Simulation summary

LAK on r2SCAN+rVV10 geometries predicts that 2H-WSe2 (P63/mmc) with C on 2.08% of the Se sites (6.7×10²⁰ cm⁻³) (bulk layered crystal, periodic array of neutral dopants, at the undoped r2SCAN+rVV10 lattice, no spin-orbit coupling) (remark: not checked against measurements; the valence band edge is ill-defined) has an energy of the lowest VBM-derived level in the doped crystal relative to the undoped VBM of -0.202 eV, a spectral weight (SW) of the lowest of the levels split from the top of the valence band of 71 %, a valence band edge shift due to doping (second split component from the bottom) of 0.597 eV and a spectral weight carried by the second-lowest component of the split valence band maximum of 23 %.
HSE06 at r2SCAN's lattice predicts that the nitrogen-zirconium pair (NO–ZrHf) in polar orthorhombic HfO2 in Pca2_1, #29 (charge +3, at a 3-fold site of O, C1 symmetry, local vibrational mode: the 2nd highest of 2, mainly a stretch of O-N) (remark: its lab check passed, but had no case like this; may lie within the host's longitudinal optical band) has a harmonic vibrational wavenumber of 912 cm^-1.
harmonic transition-state theory on RPBE//rev-vdW-DF2 gives the reaction Ta(NH3)Cp2* → Ta(NH2)Cp2* + H* on N-terminated ε-TaN(10-11) a log10(k_f/s⁻¹) at 200 °C of 4.7, a log10(k_f/s⁻¹) at 300 °C of 6.1, a log10(k_f/s⁻¹) at 400 °C of 7.1 and a log10 of the reverse rate constant in s⁻¹ at 300 °C, per site at unit coverages of -10.4.
HSE06-D3(BJ)//r2SCAN+rVV10 predicts that the ligand transfer F* + SiCl4 → Cl* + SiFCl3, which hands Cl to a top Mg atom (originally bonded to 5 F) on MgF2(110) (1.58 nm² cell) (remark: r2SCAN+rVV10 missed its lab check on barriers) has a reaction barrier with respect to the adsorbed reactant of 0.71 eV, a relative energy of the transition state, with the separated reactants as zero of -0.10 eV and a backward barrier from the adsorbed product state of 0.37 eV.
rev-vdW-DF2 + harmonic transition-state theory gives outward C diffusion at ZrSi2(021) (Si-terminated) (cell axes with c < a < b, C density 1.6 nm⁻², from the best site ≤ 2.58 Å beneath the surface to the best surface site) (remark: not checked against measurements; a host atom moved far off its site) a rate constant at 200 °C expressed as log₁₀(k/s⁻¹) of 2.1, a rate constant at 300 °C expressed as log₁₀(k/s⁻¹) of 4.0 and a rate constant at 400 °C expressed as log₁₀(k/s⁻¹) of 5.3.
G0W0@ωB97X-D3(BJ)//ωB97X-D3(BJ) gives gaseous TiF4(SMe2) (name: (dimethyl sulfide)tetrafluorotitanium) (remark: not checked against measurements) a negative of the energy of occupied level 1 relative to vacuum, counted from the highest, degenerate levels grouped of 10.3 eV, a negative of the energy of occupied level 2 relative to vacuum, counted from the highest, degenerate levels grouped of 12.4 eV, a negative of the energy of occupied level 3 relative to vacuum, counted from the highest, degenerate levels grouped of 13.8 eV, a negative of the energy of occupied level 4 relative to vacuum, counted from the highest, degenerate levels grouped of 14.2 eV, a negative of the energy of occupied level 5 relative to vacuum, counted from the highest, degenerate levels grouped of 14.6 eV and a negative of the energy of occupied level 6 relative to vacuum, counted from the highest, degenerate levels grouped of 14.9 eV.
HISS + transition-state theory with r2SCAN prefactors gives interstitial H in amorphous In-Ga-Sn-O with an In:Ga:Sn atomic ratio of 4:1:1 (averaged over samples) (remark: a learned potential made the glass; the activation energy is too high, to judge by measurements on In-Ga-Zn oxides) a log10 defect diffusivity (cm²/s), 100 °C, E_F at conduction band minimum, trapping at q = -1 of -20.7, a log10 defect diffusivity (cm²/s), 200 °C, E_F at conduction band minimum, trapping at q = -1 of -16.6, a log10 defect diffusivity (cm²/s), 300 °C, E_F at conduction band minimum, trapping at q = -1 of -14.0 and a log10 defect diffusivity (cm²/s), 400 °C, E_F at conduction band minimum, trapping at q = -1 of -12.1.
PBEsol on HSE06 geometries gives an O vacancy (charge +2; 2.4 Å into the amorphous InGaZnO4 from the interface; nearest its centre are O at 2.1 Å, In at 2.2 Å and O at 2.4 Å) in a stack of amorphous HfO2 on amorphous InGaZnO4 (remark: atoms' shifts narrowly missed their lab check; one small model of the interface; includes a wider rearrangement of the stack; atoms move off their sites) a defect-induced initial-state O 1s binding-energy shift for one atom 3.1 Å from the defect center (lower-valued of 2 site types at that distance) of 0.17 eV, an initial-state contribution to the defect-induced O 1s binding-energy shift ΔE_B of an individual atom 3.1 Å from the defect center (algebraically higher of 2 distinct shifts at that distance) of 0.43 eV, a defect-induced Zn 2p core-level binding-energy shift without final-state effects, for an individual atom 3.2 Å from the defect centre of -0.09 eV, a defect-induced O 1s core-level binding-energy shift without final-state effects, for an individual atom 3.2 Å from the defect centre of 0.06 eV, a defect-induced initial-state O 1s binding-energy shift for one atom 3.3 Å from the defect center (lower-valued of 2 site types at that distance) of -0.41 eV and an initial-state contribution to the defect-induced O 1s binding-energy shift ΔE_B of an individual atom 3.3 Å from the defect center (algebraically higher of 2 distinct shifts at that distance) of 1.14 eV.
r2SCAN+rVV10//rev-vdW-DF2 gives adsorbed CH3 on the iridium (211) surface already bearing 1.6 methylcyclopentadienyl groups per square nanometer (lateral cell area: 1.82 nm²) (remark: the same calculation in rev-vdW-DF2 missed its lab check on clean surfaces; the clean surface's cell may differ in width) a change in adsorption energy relative to the clean surface (positive = weaker binding) of 0.11 eV.
r2SCAN-D4/SMD//B3LYP-D4 predicts that aqueous Si–N bond cleavage in Si(NH2)2F-N(SiH3)2 (Si3N4 cluster model) by H2O with the assistance of NH3 (explicit solvation by 3 further H2O, 1 mol dm⁻³ etchant, by an associative mechanism) (remark: this method missed its lab check; in ωB97M-V/SMD it lies below a neighboring minimum, so is no barrier from that side) has a relative Gibbs energy of TS2 (hydrogen transfer, 25 °C, separated reactants as zero) of 19.5 kJ mol⁻¹, a free energy of the H-transfer transition state TS3 relative to the isolated reactants at 25 °C of 9.0 kJ mol⁻¹, a ΔG(TS4) vs. separated reactants (H transfer, 25 °C) of 13.5 kJ mol⁻¹ and a relative Gibbs energy of transition state 6 (separated reactants = 0), H transfer, 25 °C of 11.3 kJ mol⁻¹.
r2SCAN gives a calcium-for-silicon substitution (CaSi) in zircon (ZrSiO4) a number of unpaired electrons per defect of charge -2 of 0.0.
ωB97X-D3(BJ) predicts that the transition state of the gas-phase reaction Ru(cyclo[CHCHCHCHN])(EtCp) + SiH(OSiH3)3 → RuH(cyclo[CHCHCHCHN]) + Si(OSiH3)3(cyclo[C(CH2CH3)CHCHCHCH]) (singlet path, step 1 of 2; second reactant: a molecular model of a hydride; surface modeled: silica) has an absolute frequency of the imaginary mode of 127 cm^-1, an internuclear distance R(Ru–Si) of the additional bond between the two reactant fragments of 3.05 Å, a Ru-Si MBO (additional reactant–reactant bond) of 0.18 and a sum of Hirshfeld atomic charges Σq over the fragment from reactant 1 of 0.14 e.
TASK gives a near-interface V_O at the 4H-SiC(0001)/Al2O3 interface (0.8 Å into a-Al2O3 from interface 1 (a-Al2O3 on Si-face (0001) 4H-SiC)) (remark: one site in one model; a metastable level in HSE06; includes a wider rearrangement of the stack; the same calculation in HSE06 missed its lab check) a +1/0 trap level above the valence band edge of 4H-SiC of 0.73 eV and a -1/-2 trap level above the valence band edge of 4H-SiC of 2.22 eV.
harmonic transition-state theory on RPBE//rev-vdW-DF2 gives the reaction Rh(C2H4)2(Cp)* → Rh(C2H4)2* + (Cp)* on Rh(111) precovered with 1.9 (Cp) per nm² (1.57 nm² cell) (remark: only an estimate, as no saddle converged; may be too fast, as any rise to the separated fragments isn't counted; the reactant is unbound in this method, so this means little) a log10(k_f/s⁻¹) at 200 °C of 4.7, a log10(k_f/s⁻¹) at 300 °C of 6.1 and a log10(k_f/s⁻¹) at 400 °C of 7.1.
ωB97M-V//r2SCAN+rVV10 predicts that SiHCl3 on hydroxylated β-Ga2O3(010) with 5.8 nm⁻² terminal and 5.8 nm⁻² bridging OH (coverage 0.73 × 10¹⁴ cm⁻², molecular state) (remark: not checked against measurements; at best metastable, as a reacted form is lower in r2SCAN+rVV10; a bond of the surface opens) has an E_ad (negative values indicate attraction to the surface) of -1.39 eV.
HISS predicts that interstitial O near the interface of amorphous HfO2 on amorphous In3GaZn2O8 (0.8 Å into the amorphous HfO2 from interface 2, bonded to 3 Hf + 1 Zn at charge 0, bonded to 3 Hf + 1 Zn at charge -2) (remark: one site in one model; a metastable level in HSE06; the same calculation in HSE06 missed its lab check) has a (0/-1) charge transition level above the VBM of amorphous In3GaZn2O8 of 2.85 eV and a (-1/-2) charge transition level above the VBM of amorphous In3GaZn2O8 of 2.01 eV.
r2SCAN with HSE06 band edges predicts that a rhodium-for-lanthanum substitution (RhLa) in rhombohedral perovskite LaAlO3 (remark: less sure for a partly filled d or f shell; r2SCAN misplaces the host's 4f levels; the host's gap may be too narrow) has an E(+2/0) - E_VBM of 0.94 eV, an E_CBM - E(+2/0) of 4.38 eV, an E(0/-1) - E_VBM of 2.65 eV, an E_CBM - E(0/-1) of 2.67 eV, an E(-1/-2) - E_VBM of 3.19 eV and an E_CBM - E(-1/-2) of 2.13 eV.
rev-vdW-DF2//r2SCAN+rVV10 gives the etch step H2O2(g) → H2O (near the surface, with no covalent bond to it) + O (on the site's own Si and its neighbour Si), with the surface's Si-Si (the named bond) parted (the first reaction of H2O2 near the Si-Si chain bond of (*Si)(*SiH)2SiH) on Si(110):H (1 H per top Si) (1.25 nm² slab model) (remark: not checked against measurements) an E_ads = E(surface + reactant) − E(surface) − E(reactant) of -0.18 eV and a relative energy of the product (separated reactants = 0) of -4.51 eV.
harmonic transition-state theory on optB88-vdW//rev-vdW-DF2 predicts that the surface reaction Mo(acac)2(ads) → Mo(CH3C(O)CHC(CH2)O)(acac)(ads) + H(ads) on Mo(111) (acac: acetylacetonate) (remark: the same calculation in rev-vdW-DF2 missed its lab check on barriers) has a log10(k_f/s⁻¹) at 200 °C of 6.7, a log10(k_f/s⁻¹) at 300 °C of 7.9, a log10(k_f/s⁻¹) at 400 °C of 8.7 and a log10 of the reverse rate constant in s⁻¹ at 300 °C, per site at unit coverages of 4.5.
LAK on r2SCAN geometries gives an O atom (bonded to 4 In at 2.12 to 2.40 Å) in amorphous In-Zn-O with In:Zn = 2:1 (melt-quench model no. 4, without defects) (remark: such values missed their lab check; a learned potential made the glass; the sign means little, as η is near 1) a C_Q (e²qQ/h) of ¹⁷O of 2.23 MHz.
HSE06 ΔSCF on r2SCAN geometries predicts that the indium-lithium pair (In_Ga–Li_i) in wurtzite GaN in P6_3mc, #186 (charge +1, atom: Li with 3 N at 1.89 to 1.95 Å and 6 Ga at 2.29 to 2.43 Å, part of the defect) (remark: such values missed their lab check, which had only other elements) has a Li 1s BE shift referenced to the lithium-on-gallium defect with charge -2 of 3.79 eV.
r2SCAN ΔSCF on r2SCAN+rVV10 geometries gives a Zr atom (in C7H11NZr; bonded to N and 5 C, and to 3 O of the surface) of the adsorbed product of the step O-H* + O-Zr(C5H5)(NMe2)2* → (O)2Zr(C5H5)(NMe2)* + HNMe2 (earlier: ZrCp(NMe2)3 binds at O-H and loses NMe2 as HNMe2) on hydroxylated monoclinic ZrO2(-111), with 4.5 bridging OH per nm² (coverage 0.75 per nm²) (remark: its lab check passed, but had no case like this; the product may have lower forms; less sure for a transition metal in a compound) a Zr 3d5/2 binding energy shift relative to the substrate peak of -0.53 eV, a ΔBE_initial(Zr 3d5/2) vs. substrate peak of -0.45 eV and a final-state term of ΔE_B(Zr 3d5/2) relative to the substrate peak of -0.08 eV.
r2SCAN ΔSCF on r2SCAN+rVV10 geometries gives a C atom (bonded to 2 H, N and C, and to W of the surface) of intact adsorbed Hf(NEtMe)4 on W(110) (clean surface) (coverage 0.67 × 10¹⁴ cm⁻²) (remark: not checked against measurements) a core-level C 1s binding-energy shift (relative to C bonded to 2 H, N and C in gaseous Hf(NEtMe)4, after adding the adsorbate-free surface's work function) of -0.33 eV, an initial-state part of the C 1s shift (relative to C bonded to 2 H, N and C in gaseous Hf(NEtMe)4, after adding the adsorbate-free surface's work function) of 2.39 eV and a final-state (screening) part of the C 1s shift (relative to C bonded to 2 H, N and C in gaseous Hf(NEtMe)4, after adding the adsorbate-free surface's work function) of -2.72 eV.
r2SCAN on HSE06 geometries gives the silicon-hydrogen pair (Si_In–H_i) in zinc-blende InP in F-43m, #216 (charge +1, spin 1/2, about C3v symmetry, nucleus: P with 1 Si at 2.27 Å and 3 In at 2.60 to 2.64 Å, 4.43 Å from the atom with the most spin, mean of 3 alike) (remark: this charge is never the stable one; the isotropic part lacks core polarization) an isotropic ³¹P hyperfine coupling constant of 36.7 MHz and an axial hyperfine parameter b of phosphorus-31 (with A∥ = a + 2b) of 10.5 MHz.
r2SCAN predicts that a Ga atom (bonded to 4 O; 3.94 Å from the defect) at an O vacancy (charge +2; the missing O was bonded to 3 In; nearest metals In at 2.3 Å, In at 2.4 Å, In at 2.8 Å, In at 3.6 Å and In at 3.6 Å) in amorphous In-Ga-Zn oxide (In:Ga:Zn = 4:1:1) (remark: not checked against measurements; a learned potential made the glass; includes a lasting rearrangement of the glass; without the cell's charged background, about 0.2 eV higher per unit of positive charge; with the core hole its sign may differ) has a Ga 1s binding energy shift without final-state effects, relative to the Ga average in the defect-free film of 0.14 eV and a defect-induced initial-state shift in the Ga 1s binding energy of the same atom of 0.01 eV.
LAK on r2SCAN geometries gives an O atom (bonded to 3 Ga; 2.88 Å from the defect) at interstitial H (charge +1; as a hydroxyl; nearest metals Ga at 2.3 Å, Ga at 2.5 Å, In at 2.5 Å, Ga at 2.6 Å and Ga at 3.0 Å) in amorphous In-Ga oxide (In:Ga = 1:5) (remark: such values missed their lab check; a learned potential made the glass) a C_Q (e²qQ/h) of ¹⁷O of 5.30 MHz.
r2SCAN gives an O atom (bonded to 1 Ga and 2 Zn; 3.18 Å from the defect) at an O vacancy holding one H (charge +1; as H on metal; the missing O was bonded to 2 Ga and 1 Zn; nearest metals Ga at 1.6 Å, Zn at 1.9 Å, Ga at 2.1 Å, Zn at 3.4 Å and Zn at 3.7 Å) in amorphous Ga-Zn-O with Ga:Zn = 2:1 (remark: not checked against measurements; a learned potential made the glass; without the cell's charged background, about 0.2 eV higher per unit of positive charge; with the core hole its sign may differ) an O 1s binding energy shift without final-state effects, relative to the O average in the defect-free film of -0.32 eV and a defect-induced initial-state shift in the O 1s binding energy of the same atom of -0.18 eV.
rev-vdW-DF2 predicts that the transition state for H diffusion into Al/Ru-terminated RuAl(110) (weakest-bound H_ads of 8 per cell (10.5 atoms nm⁻²), between its minimum-energy sites on the surface and in the first 2.15 Å below, coadsorbates staying on the surface) has a lower of the two H vibrational frequencies perpendicular to the path (host atoms fixed) of 504 cm^-1 and a wavenumber ν̃ of the higher of two localised H modes across the path in a static lattice of 2052 cm^-1.
r2SCAN+rVV10 gives a gain peak (mostly the scissor of NH2 bonded to Hf and Si) in the infrared difference spectrum (after less before, reacting groups only, field normal to the surface, 20 cm-1 line width) of the step N-H* + HfCl4 → N-HfCl3* + HCl on β-Si3N4(10-10) with 4.5 NH2 and 4.5 NH per nm² (1.3 nm² cell) (remark: not checked against measurements; the product may have lower forms) an IR intensity gained per cell (single-line equivalent at equal height) of 17 km/mol.
LDA on r2SCAN+rVV10 geometries predicts that a short-circuited Ru(0001)/ZrO2(111)/Ru(0001) capacitor with a polar Pca2_1 film (6 cation planes thick, hcp Ru strained to fit the film, abrupt single-domain model, polarization counted from cubic fluorite, with 1/2 H added for each outermost cation at its top interface, polarized away from the top interface) (remark: not checked against measurements) has a top-interface CBO shift from the stoichiometric-interface value of 0.05 eV.
r2SCAN on r2SCAN+rVV10 geometries gives a surface O atom (bonded to 2 Al; accepting an H bond from F, accepting an H bond from O; level with the adsorbate-free surface's top heavy atom) beside reacted atomic F (turned into HF (with H from the slab, with no bond to the surface)) on hydroxyl-covered (0001) face of alpha-Al2O3 bearing 15.3 bridged OH groups per square nanometre (coverage 0.73 × 10¹⁴ cm⁻²) (remark: other products may be lower; less sure, as electrons probably drifted into a level that the hole pulls down) a Bader charge on core-ionised O, counting the hole's positive charge of -0.88 e and an O local magnetic moment (spin part, with core hole) of 0.02 μ_B.
RPBE//rev-vdW-DF2 gives the reaction NiCp(NO)* → Ni(NO)* + (Cp)* on Al-terminated Ni2Al3(10-11) (remark: it probably has a faster way to split; no saddle, and the path may rise further) an activation energy along the proposed path, from the adsorbed reactant of 0.36 eV and a highest energy on the proposed pathway, relative to the vapor-phase reactant of -1.55 eV.